Computed values

B-Nb2O5, H_i defect
functional: HSE06
remark: a lower state may be missing; not checked against measurements
PL band width W(300 K) for hole capture by the 0 state: 0.64 eV

SrAu2In2 intermetallic (space group Pnma, #62), r²SCAN geometry, b < a < c setting
functional: r²SCAN + Boltzmann transport with a constant mean free path
remark: not checked against measurements
transverse ordinary magnetoresistance Δρ/ρ0 (three-axis mean, B × mean free path = 100 T·nm): 5.7 %
transverse ordinary magnetoresistance Δρ/ρ0 (three-axis mean, B × mean free path = 1000 T·nm): 110 %
ordinary (orbital) longitudinal magnetoresistance averaged over three axes at a field–mean-free-path product of 100 T nm: 2.8 %
ordinary (orbital) longitudinal magnetoresistance averaged over three axes at a field–mean-free-path product of 1000 T nm: 35 %

HF + SiH3(GeH3) reaction yielding SiH3F + GeH4 in water, 1 M in pure H2O, no dissociation, no explicit solvent waters
functional: DLPNO-CCSD(T)/CBS//B3LYP-D4 plus ωB97M-V/SMD solvation
remark: checked against only a few measurements; the continuum hydrates HF too weakly
ΔG_rxn at 25 °C: -96.5 kJ mol⁻¹

reactant complex (RC) for the abstraction Al(CH3)2Cl(g) + Cl(g) → Al(CH2)(CH3)Cl(g) + HCl(g), total electron spin 1/2
functional: PW6B95-D3(BJ)//ωB97X-D3(BJ)
remark: not checked against measurements
298 K enthalpy referenced to the isolated reactants: -190.6 kJ mol⁻¹

gas-phase dissociative ionization e⁻ + Ta(OMe)3 → Ta(OMe)2⁺ + OCH3 + 2 e⁻
functional: PBE0-D3(BJ)//ωB97X-D3(BJ)
remark: not checked against measurements; a ground state's spin is unsure
thermodynamic threshold energy at 0 K: 11.09 eV

O dangling bond (backed by one Ge) with added H near the interface of GeO2 on Ge(001) (model 2), d_int = 4.3 Å (in a-GeO2, from interface #2)
functional: r²SCAN
remark: one site in one model; a lower structure may be missing; includes a wider rearrangement of the stack; not checked against measurements
defect passivation energy with chemical potentials set by H2 molecules (Fermi energy at Ge midgap, negative if exothermic): -1.60 eV

S-adsorbed Cu(110) (θ = 5.6 S/nm², initially adsorbate-free surface), 0.72 nm² slab cell
functional: r²SCAN+rVV10
remark: from a provisional projection
mean ICOHP of the intact Cu–Cu back bonds before modification, for surface Cu bonded to 2 S of the added atoms: -0.93 eV
ICOHP_avg,after of retained Cu–Cu back bonds for surface Cu coordinated by 2 added S: -0.71 eV

Ru(PF3)2 adsorbed on the (100) facet of RuAl with Al as the terminating layer
functional: r²SCAN+rVV10//rev-vdW-DF2
remark: the same calculation in rev-vdW-DF2 missed its lab check
reaction energy to form it from solid ruthenium and gaseous HF, PH3 and H2: -5.79 eV

wurtzite GaN (space group P63mc, #186), Fe_Ga-H_i complex, charge +1, spin 5/2, about C3v symmetry, nucleus: N with 1 H at 1.01 Å and 3 Ga at 1.95 Å, 3.06 Å from the atom with the most spin
functional: HSE06
¹⁴N Fermi contact hyperfine constant: 0.24 MHz
¹⁴N anisotropic hyperfine constant b (A∥ = a + 2b): 0.45 MHz
e²Qq/h (¹⁴N): 1.77 MHz
η: 0.00
local spin population from Voronoi analysis: 0.022 electrons
Ns↑ − Ns↓ in the atom's PAW sphere: 0.001 electrons

amorphous InGaZnO4, In atom (bonded to 5 O; 2.56 Å from the defect) at interstitial H (charge +1; as a hydroxyl; nearest metals Ga at 2.6 Å, In at 2.6 Å, Zn at 2.6 Å, Zn at 2.9 Å and Ga at 3.2 Å)
functional: LAK on r²SCAN geometries
remark: such values missed their lab check, which had only other elements; a learned potential made the glass; includes a lasting rearrangement of the glass
¹¹⁵In quadrupolar coupling constant C_Q: 191 MHz

the gas-phase reaction ZrCl(NH2)3 → Zr(NH2)3 + Cl
functional: a collision-limit estimate on ωB97M-V//PBE0-D3(BJ)
remark: not checked against measurements
log10 of the upper-bound first-order rate constant (s⁻¹) in the high-pressure limit at 200 °C: -39.9
log10 of the upper-bound first-order rate constant (s⁻¹) in the high-pressure limit at 300 °C: -30.0
log10 of the upper-bound first-order rate constant (s⁻¹) in the high-pressure limit at 400 °C: -23.1

ferroelectric Pca2_1 Hf0.5Zr0.5O2(001) film sandwiched between W(110) electrodes under short-circuit conditions, 10 cation planes thick, ordered alloy, bcc W strained to fit the film, abrupt single-domain model, polarization counted from cubic fluorite, planes counted from the interface that the polarization points away from
functional: r²SCAN+rVV10
remark: not checked against measurements
electronic density of states D(EF) in cation layer 7: 5.3e-05 per eV per cation
electronic density of states D(EF) in cation layer 8: 0.00064 per eV per cation
electronic density of states D(EF) in cation layer 9: 0.0087 per eV per cation
electronic density of states D(EF) in cation layer 10: 0.22 per eV per cation

α-AlF3(01-12) + 1 AlF3, reaction Al(SCH3)* + 2 F* → AlF2(SCH3)(g) at the added Al atom (originally bonded to 5 F), 1.92 nm² slab cell
functional: RPBE//r²SCAN+rVV10
remark: not checked against measurements
desorption energy (E_des) of the etch product: 1.65 eV

Au (space group Fm-3m, #225), free-standing (111) nanofilm (thickness 4.05 nm), 17 monolayers
functional: PBEsol on rescaled r²SCAN geometries
remark: not checked against measurements
excess energy with respect to bulk at 0 K: 0.052 eV/atom
excess energy per unit nominal surface area at 0 K: 0.98 J m-2

a-HfO2 with a surface OH coverage of 6.7 per nm², inhibitor layer of aniline (bound by aniline + OH* → C6H6N* + H2O), in-plane cell area 1.19 nm²
functional: ωB97M-V//r²SCAN+rVV10
remark: r2SCAN+rVV10 missed its lab check on layers' densities and losses; one patch of a glass that a learned potential made
coverage-dependent reaction energy per added molecule (0 to 0.8 molecules per nm²): 0.19 eV
coverage-dependent reaction energy per added molecule (0.8 to 1.7 molecules per nm²): 0.17 eV
coverage-dependent reaction energy per added molecule (1.7 to 2.5 molecules per nm²): 0.21 eV
coverage-dependent reaction energy per added molecule (2.5 to 3.3 molecules per nm²): 0.26 eV

N on Se's site beside N on Se's site in the same plane in free-standing monolayer 2H-WSe2
functional: r²SCAN+rVV10
remark: a lower bound, as the guest's own compounds aren't counted; not checked against measurements
formation energy of the neutral defect under W-rich conditions, with μ_N referenced to N2 gas: 0.44 eV
formation energy of the neutral defect under Se-rich conditions, with μ_N referenced to N2 gas: 2.06 eV